Calculated properties

Formula	System	Functional	Remark	Reactant complex energy with respect to the isolated molecule and the empty glass [eV]
organosilicate glass (SiCOH) with CH3/Si = 1/3 (Si30C10O55H30 model)	reaction Si-O + NH3 → Si-NH2 + H-O of one molecule with one Si-O bond, attack at Si bearing 3 O and 1 C, leaving O attached to 2 Si with a bond angle of 151°, at one 1.63 Å bond selected for a low-energy product	rev-vdW-DF2 on r²SCAN+rVV10 geometries	not checked against measurements; the glass is a bond-switching model	-0.17
borosilicate glass with four B to 15 Si (modelled as Si30B8O72)	reaction Si-O + H2O → Si-OH + H-O of one molecule with one Si-O bond, at one 1.62 Å bond picked for a low transition state, with the attacked Si bonded to 4 O, and the leaving O to 2 Si at an angle of 149° to the bond	rev-vdW-DF2 on r²SCAN+rVV10 geometries	not checked against measurements; the glass is a bond-switching model	-0.09
a-SiCN:H with 39 at.% H (modeled as Si36N22C28H54)	reaction Si-C + CH3OH → Si-OCH3 + H-C of one molecule with one Si-C bond, one bond chosen as representative, 1.87 Å long, coordination 1 N + 3 C at the attacked Si and 2 H + 2 Si at the leaving C, angles to the bond at that C 105°, 113°, 117°	PBE0-D3(BJ) on r²SCAN+rVV10 geometries	not checked against measurements; the glass is a bond-switching model	-0.50
organosilica glass (SiCOH) with Si:CH3 = 3:2 (model composition Si27C18O45H54)	reaction Si-O + HBr → Si-Br + H-O of one molecule with one Si-O bond, one bond chosen as representative, 1.62 Å long, coordination 4 O at the attacked Si and 2 Si at the leaving O, angle at that O 139°	rev-vdW-DF2 on r²SCAN+rVV10 geometries	not checked against measurements; the glass is a bond-switching model	-0.37
ordinary-density a-SiO2 constructed with a bond-switching algorithm	reaction Si-O + NH3 → Si-NH2 + H-O of one molecule with one Si-O bond, one bond chosen as representative, 1.61 Å long, coordination 4 O at the attacked Si and 2 Si at the leaving O, angle at that O 146°	r²SCAN on r²SCAN+rVV10 geometries	not checked against measurements; the glass is a bond-switching model; other bonds change too	0.15
amorphous SiC:H dielectric whose H atomic fraction is 42% (represented by Si40C44H60)	reaction Si-C + H2O → Si-OH + H-C of one molecule with one Si-C bond, one scissile bond of 1.9 Å picked for a low-energy TS, attacked Si centre bearing 4 C, departing C bearing 4 Si at 86°, 121° and 122° to the scissile bond	rev-vdW-DF2 on r²SCAN+rVV10 geometries	not checked against measurements; the glass is a bond-switching model	-0.20
SiOₓ glass (x = 1.5, simulated as Si44O66)	reaction Si-Si + NH3 → Si-NH2 + H-Si of one molecule with one Si-Si bond, single reaction site chosen for low ETS, 2.42 Å bond, first shell of attacked Si: 2 O and 2 Si, of leaving Si: 2 O and 2 Si, θ at the leaving atom = 102°, 111° and 117° relative to the bond	PBE0-D3(BJ) on r²SCAN+rVV10 geometries	not checked against measurements; the glass is a bond-switching model	-0.23
phosphosilicate glass with one P to eight Si (modelled as Si32P4O74)	reaction P=O + NH3 → P(NH2)-OH of one molecule with one P=O bond, at one 1.46 Å bond picked as typical, with the attacked P bonded to O at 1.46, O at 1.55, O at 1.57 and O at 1.57 Å, and the double bond's O to 1 P	PBE0-D3(BJ) on r²SCAN+rVV10 geometries	not checked against measurements; the glass is a bond-switching model; other bonds change too	-0.59
amorphous Si28B24N54C8H10 cell representing SiBCN with 8 at.% H	reaction B-C + NH3 → B-NH2 + H-C of one molecule with one B-C bond, one representative bond, d(B–C) = 1.62 Å, attacked B bound to 2 N + 1 C, leaving C to 3 B + 1 Si, angles to the bond at C = 104°, 113°, 133°	PBE0-D3(BJ) on r²SCAN+rVV10 geometries	not checked against measurements; the glass is a bond-switching model; other bonds change too; this glass's gap and easiest reactions may be those of defects	-0.99
Si42C10O64 model of amorphous silicon oxycarbide containing 9 at.% carbon and no hydrogen	reaction Si-O + H2 → Si-H + H-O of one molecule with one Si-O bond, one bond chosen as representative, 1.63 Å long, coordination 4 O at the attacked Si and 2 Si at the leaving O, angle at that O 134°	PBE0-D3(BJ) on r²SCAN+rVV10 geometries	not checked against measurements; the glass is a bond-switching model	0.06
amorphous Al3O3N	reaction Al-O + H2O → Al-OH + H-O of one molecule with one Al-O bond, at one 1.85 Å bond picked for a low transition state, with the attacked Al bonded to 4 O and 1 N, and the leaving O to 3 Al at angles of 132° and 139° to the bond	r²SCAN+rVV10	not checked against measurements; a learned potential made the glass; other bonds change too; the search is unsure in glasses with a metal	-0.17
non-crystalline Ga2O3	reaction Ga-O + H2O → Ga-OH + H-O of one molecule with one Ga-O bond, one typical bond, r = 1.84 Å, θ(Ga–O–Ga) = 114°/114° to it, nearest neighbors of attacked Ga: 4 O, of leaving O: 3 Ga	PBE0-D3(BJ) on r²SCAN+rVV10 geometries	not checked against measurements; a learned potential made the glass; other bonds change too; the search is unsure in glasses with a metal	0.55
a-SiCN:H with 21 at.% H (modeled as Si46N32C26H28)	reaction Si-C + HF → Si-F + H-C of one molecule with one Si-C bond, one bond chosen as representative, 1.91 Å long, coordination 2 N + 2 C at the attacked Si and 1 H + 3 Si at the leaving C, angles to the bond at that C 97°, 112°, 127°	PBE0-D3(BJ) on r²SCAN+rVV10 geometries	not checked against measurements; the glass is a bond-switching model; this glass's gap and easiest reactions may be those of defects	-0.55
hybrid organosilica glass (SiCOH) with CH2 substituted for one in four bridging oxygens (simulation cell Si32C16O48H32)	reaction Si-O + H2 → Si-H + H-O of one molecule with one Si-O bond, one typical bond, r = 1.62 Å, θ(Si–O–Si) = 138°, nearest neighbors of attacked Si: 3 O and 1 C, of leaving O: 2 Si	PBE0-D3(BJ) on r²SCAN+rVV10 geometries	not checked against measurements; the glass is a bond-switching model	-0.04
SiOₓ glass (x = 1.75, simulated as Si40O70)	reaction Si-O + H2O → Si-OH + H-O of one molecule with one Si-O bond, at one 1.64 Å bond picked for a low transition state and for a low product, with the attacked Si bonded to 3 O and 1 Si, and the leaving O to 2 Si at an angle of 139° to the bond	PBE0-D3(BJ) on r²SCAN+rVV10 geometries	not checked against measurements; the glass is a bond-switching model	-0.35
amorphous Si40O40N18C10H14 cell representing SiOCN with 11 at.% H	reaction Si-N + HCl → Si-Cl + H-N of one molecule with one Si-N bond, for cleavage of one representative 1.74 Å bond between the attacked Si, bound to 3 O and 1 N, and the leaving N, bridging 1 H and 2 Si at 107° and 139° to the bond	PBE0-D3(BJ) on r²SCAN+rVV10 geometries	not checked against measurements; the glass is a bond-switching model	-0.50
SiN:H (amorphous, H content 20 at.%, model Si44N62H26)	reaction Si-H + HBr → Si-Br + H2 of one molecule with one Si-H bond, one typical 1.48 Å Si–H bond, bonded neighbours: 2 H and 2 N for the target Si, 1 Si for the outgoing H	PBE0-D3(BJ) on r²SCAN+rVV10 geometries	not checked against measurements; the glass is a bond-switching model	1.43
hydrogenated amorphous silicon (a-Si:H) containing 10% hydrogen (H12Si108 supercell)	reaction Si-Si + H2 → Si-H + H-Si of one molecule with one Si-Si bond, at one 2.43 Å bond picked for a low product, with the attacked Si bonded to 4 Si, and the leaving Si to 4 Si at angles of 62°, 91° and 119° to the bond	rev-vdW-DF2 on r²SCAN+rVV10 geometries	not checked against measurements; a learned potential made the glass; some cells of the glass have a lower form	0.25
BPSG with an atomic ratio B:P:Si = 3:2:14 (modeled as Si28B6P4O75)	reaction P=O + H2O → P(OH)-OH of one molecule with one P=O bond, at one typical double bond, 1.45 Å long, between O bonded to 1 P in all and the attacked P, whose O ligands lie at 1.45, 1.56, 1.57 and 1.61 Å	r²SCAN on r²SCAN+rVV10 geometries	not checked against measurements; the glass is a bond-switching model	-0.50
non-crystalline MgAl2O4	reaction Al-O + H2O → Al-OH + H-O of one molecule with one Al-O bond, for one 1.84 Å Al–O bond chosen for a low-energy transition state, attacked Al bonded to 5 O, leaving O bonded to 2 Al and 1 Mg at 94° and 141° to that bond	PBE0-D3(BJ) on r²SCAN+rVV10 geometries	not checked against measurements; a learned potential made the glass; other bonds change too; the search is unsure in glasses with a metal	-0.60
non-crystalline Si4O5N2	reaction Si-N + HF → Si-F + H-N of one molecule with one Si-N bond, one site picked for a low-lying TS, d(Si–N) = 1.62 Å, ∠Si–N–Si = 142°, attacked Si bound to 3 N + 1 O, leaving N to 2 Si	r²SCAN on r²SCAN+rVV10 geometries	not checked against measurements; a learned potential made the glass	-0.42
amorphous CaMgSi2O6	reaction Si-O + H2O → Si-OH + H-O of one molecule with one Si-O bond, at one 1.91 Å bond picked for a low product, with the attacked Si bonded to 5 O, and the leaving O to 2 Si and 1 Mg at angles of 93° and 138° to the bond	r²SCAN+rVV10	not checked against measurements; a learned potential made the glass; other bonds change too; the search is unsure in glasses with a metal	-0.67
non-crystalline TiO2	reaction Ti-O + HF → Ti-F + H-O of one molecule with one Ti-O bond, for one 1.88 Å Ti–O bond chosen for its low-energy transition state, attacked Ti coordinated by 6 O, leaving O by 3 Ti, Ti–O–Ti angles 94° and 131° to that bond	r²SCAN on r²SCAN+rVV10 geometries	not checked against measurements; a learned potential made the glass; the search is unsure in glasses with a metal	-0.20
Si52N56H16 model of Si-rich a-SiN:H with 13% hydrogen content	reaction Si-N + NH3 → Si-NH2 + H-N of one molecule with one Si-N bond, at one 1.78 Å bond selected for its low-energy transition state, attacked Si coordinated to 3 N and 1 Si, leaving N to 3 Si at 103° and 113° to that bond	rev-vdW-DF2 on r²SCAN+rVV10 geometries	not checked against measurements; the glass is a bond-switching model	-0.87